{"compound": "MnBeSe2", "space_group": "P-4m2", "method": "DFT (PBEsol)", "remark": "doubtful: the cell and its end members may not have kept one structure", "excess enthalpy over a mechanical mixture of F-43m BeSe and F-43m MnSe [meV/atom]": 29.14}